Computed values

[DFT (r2SCAN)] Ge in Fd-3m, in shear on (111) along [1-10], other stresses relaxed: relative volume change at 21% shear strain = -0.5 %, relative volume change at 24.5% shear strain = -0.9 %, relative volume change at 28% shear strain = -1.5 %, relative volume change at 31.5% shear strain = -2.1 %
[LAK + Boltzmann transport with a constant mean free path] orthorhombic NiSbZr in Pnma, r2SCAN-optimized geometry with lattice parameters b < a < c (remark: the same calculation in r2SCAN missed its lab check): ordinary Hall effect (OHE) coefficient in a weak a-axis magnetic field at 295 K (negative for electrons) = 5.75 ×10⁻¹⁰ m³/C, ordinary Hall coefficient for B ∥ b and ωcτ ≪ 1 at 295 K (RH < 0 for electrons) = 3.84 ×10⁻¹⁰ m³/C, ordinary part of the weak-field Hall coefficient at 295 K for H//c (RH < 0 if electron-like) = 1.67 ×10⁻¹⁰ m³/C, ordinary Hall effect (OHE) coefficient averaged over orientations at 295 K (weak field, negative for electrons) = 3.75 ×10⁻¹⁰ m³/C
[DFT (r2SCAN)] cubic rhodium in Fm-3m, unsupported (100) film with a thickness of 1.14 nm, made, number of atomic layers N = 6: relaxed interlayer distance between layers 1 and 2 from the top = 1.820 Å, relaxed interlayer distance between layers 2 and 3 from the top = 1.900 Å, relaxed interlayer distance between layers 3 and 4 from the top = 1.916 Å
[ωB97X-D3(BJ)] gaseous PH2(SiH3), name: (silyl)phosphine: zero point energy (ZPE) = 1.164 eV, lowest harmonic wavenumber ν̃_min = 176 cm-1, maximum harmonic wavenumber ν̃_max = 2453 cm-1
[RPBE on r2SCAN geometries] Ru in P63/mmc, slip by 1/3[1-100] on (0001), under 3% compressive strain along the plane's normal, counting the work against that constant stress (remark: not checked against measurements): unstable SFE with out-of-plane relaxation only = 1150 mJ/m², γ-surface energy at the full slip vector, atoms relaxed only perpendicular to the slip plane = 765 mJ/m²
[scalar-relativistic MP2] isolated neutral Ga–Rb atom pair, lowest state found, classical two-body scattering using the repulsive portion of V(R), COM collision energy (remark: not checked against measurements): elastic momentum-transfer cross section Qm at 100 eV = 4.26 Å², elastic momentum-transfer cross section Qm at 300 eV = 2.55 Å², elastic momentum-transfer cross section Qm at 1000 eV = 1.40 Å², elastic momentum-transfer cross section Qm at 3000 eV = 0.735 Å²
[DFT (r2SCAN)] amorphous InGaZnO4, O atom (bonded to 3 In and 1 Zn; 3.36 Å from the defect) at an O vacancy (charge +2; the missing O was bonded to 1 In and 2 Ga; nearest metals In at 2.1 Å, Ga at 2.6 Å, Ga at 2.7 Å, Ga at 2.8 Å and Zn at 3.0 Å) (remark: not checked against measurements; a learned potential made the glass; includes a lasting rearrangement of the glass; without the cell's charged background, about 0.2 eV higher per unit of positive charge; with the core hole its sign may differ): initial-state O 1s core-level shift (CLS) from the mean O binding energy in the defect-free film = 0.15 eV, defect-induced initial-state shift in the O 1s binding energy of the same atom = -0.11 eV
[RPBE on rescaled r2SCAN geometries] cubic scandium trialuminide in Pm-3m, unsupported (100) film with a thickness of 1.02 nm, made, 5 atomic planes, Al termination on each side, ordered F adsorption on the top surface at 6 atoms nm⁻², [010] transport at 300 K (remark: not checked against measurements): ballistic conductance per unit width at E − EF = -0.2 eV = 6.21 G₀/nm, ballistic conductance per unit width at E − EF = -0.1 eV = 5.77 G₀/nm, ballistic conductance per unit width at E − EF = +0.1 eV = 5.23 G₀/nm, ballistic conductance per unit width at E − EF = +0.2 eV = 6.13 G₀/nm
[LAK on r2SCAN geometries] non-crystalline In–Ga–Zn oxide with [In]:[Ga]:[Zn] = 1:2:1, O atom (bonded to 2 Ga and 1 Zn; to 3 Ga and 1 Zn without the defect; 2.65 Å from the defect) at an O vacancy (charge 0; the missing O was bonded to 1 In, 2 Ga and 1 Zn; nearest metals Ga at 1.6 Å, In at 1.7 Å, Ga at 2.1 Å, Zn at 2.5 Å and Zn at 3.6 Å) (remark: such values missed their lab check; a learned potential made the glass): ¹⁷O NMR quadrupolar coupling parameter C_Q = -5.20 MHz
[DFT (PBEsol)] orthorhombic CaGaPt in Pnma, r2SCAN-optimized geometry with lattice parameters b < a < c: ballistic conductance per unit area across the (001) plane = 0.398 ×10¹⁵ S/m², ballistic conductance per unit area across the (100) plane = 0.501 ×10¹⁵ S/m², ballistic conductance per unit area across the (010) plane = 0.632 ×10¹⁵ S/m², ballistic conductance per unit area across the (110) plane = 0.631 ×10¹⁵ S/m², ballistic conductance per unit area across the (101) plane = 0.471 ×10¹⁵ S/m², ballistic conductance per unit area across the (011) plane = 0.580 ×10¹⁵ S/m²
[rev-vdW-DF2//r2SCAN+rVV10] Cl-terminated Si(111) (one Cl per top Si atom) with 10.4 Cl per nm² additionally adsorbed, reaction 1/2 Cl2(g) → Cl(surface), lateral cell area of 1.15 nm² (remark: r2SCAN+rVV10 missed its lab check on metals; a rebuilt layer, which a real surface needn't reach): average reaction energy from zero to this coverage = -1.37 eV, average ΔE of reaction over the coverage range from 6.9 per nm² to the present coverage = -1.81 eV
[r2SCAN+rVV10] Al-doped orthorhombic Pbcn HfO2 with 6.25% of cation sites doped and charge-compensating O vacancies on 1.56% of O sites, in-plane lattice fixed to the polar phase's (001) plane at -1% biaxial strain, most stable orientation of this phase, one Hf30Al2O63 special quasirandom structure: average effective coordination number of Al = 5.4, mean bond length at Al sites = 1.911 Å, average effective coordination number of Hf = 5.8, mean bond length at Hf sites = 2.080 Å, average effective coordination number of O = 2.9, mean bond length at O sites = 2.068 Å
[DFT (r2SCAN)] a-InZnO (In:Zn = 1:1), In atom (neighbours O at 2.11, 2.13, 2.18, 2.22, 2.25 and 2.33 Å; nearest metal Zn at 2.98 Å; 5.38 Å from the defect) at an O vacancy (charge +1; the missing O was bonded to 1 In and 2 Zn; nearest metals Zn at 1.7 Å, Zn at 1.9 Å, In at 2.4 Å, In at 3.4 Å and Zn at 3.6 Å) (remark: a learned potential made the glass; it may ionize in a larger cell; this form is never the stable one in HSE06): integrated s spin density within the atom's PAW sphere = 0.003 electrons, p-projected spin density integrated over the atomic PAW sphere = 0.002 electrons, l = 2 spin population in the atom's PAW augmentation sphere = 0.001 electrons
[r2SCAN+rVV10] bare Cu(111), C atom (bonded to 3 H and S) of intact adsorbed MeSH, coverage 1.14 per nm²: C-H bond distance = 1.09 Å, C-S bond distance = 1.82 Å, height h above the top non-H atom of the adsorbate-free slab = 3.2 Å
[PBE0-D3(BJ)//ωB97X-D3(BJ)] gas-phase electron-impact dissociative ionization e + NHCl → NCl⁺ + H + 2e (remark: not checked against measurements): reaction threshold energy from thermochemistry at 0 K = 14.22 eV
[PBEsol on rescaled r2SCAN geometries] cubic tungsten mononitride in Pm-3m, neutral tungsten-site vacancy, Δμ_W = 0 relative to the pure element (remark: not checked against measurements): formation energy E_f = 4.54 eV
[PBEsol ΔSCF on r2SCAN+rVV10 geometries] clean NiSi(010) (Pnma setting, b the shortest axis), surface Ni atom (bonded to 4 Si, and to O of the adsorbate; 0.1 Å above the adsorbate-free surface's top heavy atom) beside intact adsorbed acetic acid, 0.89 nm⁻² coverage (remark: its lab check passed, but had no case like this; the thin slab distorts; the surface is metastable, as it has a lower form; at best metastable, as a reacted form is lower): EB(Ni 2p3/2) − EB(substrate Ni 2p3/2) = -0.93 eV
[B3LYP-D4/C-PCM] first intermediate in the aqueous cleavage of the Si-N bond of Si(NH2)3-NH2 (a cluster model of silicon nitride) by water (helped by ethylenediamine), 3 further explicit waters, etchant at 1 mol/L, associative path; at this point: adduct: Si–N distance to the leaving group = 1.878 Å, interatomic distance between Si and O in the new bond = 1.833 Å, angle between the newly formed bond and the leaving-group bond = 174 degrees
[DFT (PBEsol)] cubic platinum in Fm-3m, (111)[1-10] shear loading, all other σij = 0 (remark: sensitive to the electronic smearing): Cauchy shear stress at 1.4% shear strain = 0.79 GPa, Cauchy shear stress at 3.5% shear strain = 1.72 GPa, Cauchy shear stress at 4.4% shear strain = 1.95 GPa, Cauchy shear stress at 5.2% shear strain = 2.06 GPa, Cauchy shear stress at 5.6% shear strain = 2.06 GPa, Cauchy shear stress at 6.1% shear strain = 2.05 GPa
[ωB97M-V//ωB97X-D3(BJ)] gaseous Ru(CO)4(N2), name: tetracarbonyl(dinitrogen)ruthenium (remark: not checked against measurements; far from the other functionals): adiabatic IE = 7.10 eV
[r2SCAN ΔSCF on r2SCAN+rVV10 geometries] pristine Mo(110), Al atom (bonded to 2 C and Cl, and to 3 Mo of the surface) of intact adsorbed AlMe2Cl, 0.89 nm⁻² coverage (remark: not checked against measurements; at best metastable, as a reacted form is lower): Al 2p3/2 binding energy shift relative to Al bonded to 2 C and Cl in gas-phase AlMe2Cl, with the work function of the adsorbate-free surface added = -3.02 eV, initial-state part of the Al 2p3/2 shift (relative to Al bonded to 2 C and Cl in gaseous AlMe2Cl, after adding the adsorbate-free surface's work function) = 0.06 eV, final-state (screening) part of the Al 2p3/2 shift (relative to Al bonded to 2 C and Cl in gaseous AlMe2Cl, after adding the adsorbate-free surface's work function) = -3.08 eV
[optB88-vdW//rev-vdW-DF2] atomic Co adsorbed on Co/Si-terminated CoSi(100) precovered with 6.8 SiCl per nm², simulation cell of 1.17 nm² in the surface plane (remark: the same calculation in rev-vdW-DF2 missed its lab check on clean surfaces; the layer has a lower arrangement that the search missed): ΔEf (reference: Co(s)) = -0.48 eV, E_ads − E_ads(clean surface), positive if weaker = -1.56 eV
[DFT (r2SCAN)] a-InGaO (In:Ga = 1:2), O atom (bonded to 1 In and 2 Ga; 3.09 Å from the defect) at an O vacancy (charge 0; the missing O was bonded to 2 In and 2 Ga; nearest metals Ga at 1.5 Å, In at 1.9 Å, In at 2.3 Å, Ga at 2.5 Å and Ga at 3.4 Å) (remark: not checked against measurements; a learned potential made the glass; with the core hole its sign may differ): initial-state O 1s core-level shift (CLS) from the mean O binding energy in the defect-free film = -0.49 eV, defect-induced initial-state shift in the O 1s binding energy of the same atom = -0.21 eV
[RPBE] θ-CuAl2 in I4/mcm, Sc on Al's site (remark: not checked against measurements): lowest principal value of the force dipole tensor (positive when it dilates the crystal) = 0.4 eV, P2, elastic dipole tensor eigenvalue with P1 ≤ P2 ≤ P3 (positive for expansion) = 4.0 eV, elastic dipole tensor, max. principal value (> 0 for expansion) = 7.3 eV